First-principles data

alpha-gallium sesquioxide [#167], Sr replacing Ga, each chemical potential set to the energy per atom of the pure element; rev-vdW-DF2 with HSE06 band edges (remark: not converged with the cell's size; not checked against measurements); formation energy with Fermi level in mid gap: 1.27 eV; most stable charge with Fermi level in mid gap: -1 e
gallium mononitride, N on the Ga site, charge -2, spin 1, about C1 symmetry, nucleus: Ga with 4 N at 1.91 to 1.94 Å, 2.72 Å from the atom with the most spin; r2SCAN on HSE06 geometries (remark: the state is in doubt; the ground state is unsure; the isotropic part lacks core polarization; in a test radical the isotropic part was over 25% off the all-electron value); isotropic ⁶⁹Ga hyperfine coupling a: 153 MHz; axial ⁶⁹Ga hyperfine coupling b (A∥ = a + 2b): 10.6 MHz
reaction Co(Me-amd)2* → Co(CH3NC(CH3)NCH2)(Me-amd)* + H* on Co/Si-terminated CoSi(100) precovered with 2.6 Me-amd per nm², 1.56 nm² cell, Me-amd: N,N'-dimethylacetamidinate; harmonic transition-state theory on r2SCAN+rVV10//rev-vdW-DF2 (remark: the same calculation in rev-vdW-DF2 missed its lab check on clean surfaces' barriers; the surface itself rearranges; the energy of spin polarization is rev-vdW-DF2's; the layer rearranges into a higher form than its reference, and a lower one may exist; the slab's lower magnetic state isn't used; may be too fast, as any rise to the separated fragments isn't counted; may be bound too weakly, as this method favours another spin); log10 of the forward rate constant in s⁻¹ (200 °C): 9.2; log10 of the forward rate constant in s⁻¹ (300 °C): 10.1; log10 of the forward rate constant in s⁻¹ (400 °C): 10.8
amorphous phase of In-Ga-Zn-O with 2:1:1 cation stoichiometry, O atom (bonded to 3 In and 1 Ga; 2.71 Å from the defect) at an O vacancy (charge +2; the missing O was bonded to 3 In and 1 Zn; nearest metals In at 2.2 Å, In at 2.4 Å, In at 2.4 Å, Zn at 2.9 Å and Ga at 3.5 Å); LAK on r2SCAN geometries (remark: such values missed their lab check; a learned potential made the glass; includes a lasting rearrangement of the glass); quadrupole coupling C_Q of ¹⁷O: 1.94 MHz
P on Si's site with added H near the interface of nitrided SiO2 on the polar faces of 4H-SiC, 3.3 Å deep on the 4H-SiC side of interface 1, nitrided SiO$_2$/Si-face 4H-SiC(0001); DFT (r2SCAN) (remark: one site in one model; the passivant doesn't stay bonded at the defect; its depth differs with its charge; not checked against measurements); binding energy (positive if bound) relative to a free H atom (Fermi level at the VBM of 4H-SiC): 1.22 eV
bare Ni(111) slab, O atom (in CO; bonded to C) of the adsorbed product of the step CoCp(CO)2 → Co(C5H5)(CO)* + CO*, at a coverage of 1.20/nm²; PBEsol ΔSCF on r2SCAN+rVV10 geometries (remark: not checked against measurements; the product may have lower forms); core-level O 1s binding-energy shift (relative to O bonded to C in gaseous CoCp(CO)2, after adding the adsorbate-free surface's work function): -2.89 eV
α-cristobalite SiO2(101) with 4.9 single silanols per nm², reaction O-SiHCl2* + OH → O-SiCl2* + H2O (hydrogen abstraction by a radical; following O-H* + SiHCl3 → O-SiHCl2* + HCl; the grafted Si is bonded to one O of the surface), 1.63 nm² cell; HSE06-D3(BJ)//r2SCAN+rVV10 (remark: not checked against measurements; a higher saddle may lie on the way; depends by tenths of an eV on whether the radical is hydrogen-bonded; depends on whether the radical takes a hydrogen bond; the saddle covers only a later part of the step); activation barrier (from the start of the path): 1.21 eV; transition-state energy (relative to the separated reactants): -0.39 eV
CuAu-I Ga$_{0.5}$Al$_{0.5}$As, Ni in an interstitial position, chemically ordered alloy; hybrid DFT (HSE06) (remark: a lower state may be missing; less sure for a partly filled d or f shell; this method missed its lab check); transition level above valence band (+1/0): 0.69 eV; transition level below conduction band (+1/0): 1.16 eV
atomically adsorbed hydrogen on CH$_3$-covered CoSi$_2$(111) (Si-terminated, initial CH$_3$ coverage 5.4/nm²), 1.12 nm² surface supercell; r2SCAN+rVV10//rev-vdW-DF2 (remark: the same calculation in rev-vdW-DF2 missed its lab check on clean surfaces; the surface itself rearranges); formation energy (against H2(g)): -0.51 eV; change in adsorption energy from the clean surface (positive if weaker): -0.01 eV
cleavage of the Si–O bond in Si(OH)$_2$F-OH by aqueous H$_2$F$_3$⁻, extra explicit waters: 3, etchant: 1 M, mechanism: associative; LC-ωPBE-D3(BJ)/SMD//B3LYP-D4 (remark: this method missed its lab check; the change with temperature is unreliable); log10 of the Eyring rate per bond in s⁻¹ (80 °C, 1 mol/L of etchant): 5.5
monoclinic zirconium(IV) oxide, Sr replacing Zr neighboring Ta replacing Zr, charge -2, spin 1/2, about C1 symmetry, nucleus: O with 1 Zr at 1.99 Å, 1 Ta at 2.00 Å and 1 Sr at 2.44 Å, 2.0 Å from the atom with the most spin; DD-PBE0 on HSE06 geometries (remark: the sign means little, as η is near 1); quadrupole coupling eQVzz/h of ¹⁷O: -1.83 MHz
molybdenum [#229], C-N interstitial pair, separated by 2.51 Å, 1 host atom adjacent to both, 6 Mo around C, 4 Mo around N, 108-site supercell; PBEsol on rescaled r2SCAN geometries (remark: not checked against measurements; the interaction reaches far, so further shells and periodic images may matter); binding energy (positive if they attract): -0.601 eV
cubic yttrium sesquioxide, Bi replacing Y, Y site with 6 O ligands, mean bond length 2.28 Å, net spin moment 0 μB when the charge is +2 and 1 μB when it is +1; DFT (r2SCAN) (remark: one charge is never the lowest (negative U); such values missed their lab check); emission width at 0 K (electron capture at charge +2): 0.66 eV
reaction Ru(dmbd)(CO)* → Ru(CO)* + dmbd* on Al/Ru-terminated RuAl(110), dmbd: 2,3-dimethylbutadiene; harmonic transition-state theory on rev-vdW-DF2 (remark: this method missed its lab check on barriers; close to its periodic image, so may depend on the cell's size); log10 of the forward rate constant in s⁻¹ (200 °C): 2.0; log10 of the forward rate constant in s⁻¹ (300 °C): 3.9; log10 of the forward rate constant in s⁻¹ (400 °C): 5.2; log10 of the backward rate constant in s⁻¹ (300 °C, per site at unit coverages): 8.9
magnesium monoxide, B replacing Mg neighboring Na replacing Mg, charge +1, spin 1/2, about C1 symmetry, nucleus: Mg with 6 O at 2.02 to 2.15 Å, 2.02 Å from the atom with the most spin; PBEsol on HSE06 geometries; net spin on the atom (in its Voronoi cell): -0.003 electrons
amorphous phase of In-Ga-Zn-O with 2:1:2 cation stoichiometry, In atom (bonded to 5 O; 3.11 Å from the defect) at interstitial H (charge +1; as a hydroxyl; nearest metals Zn at 2.5 Å, In at 2.6 Å, In at 2.7 Å, Zn at 2.9 Å and In at 3.1 Å); HSE06 on r2SCAN geometries (remark: such values missed their lab check, which had only other elements; a learned potential made the glass); quadrupole coupling C_Q of ¹¹⁵In: 169 MHz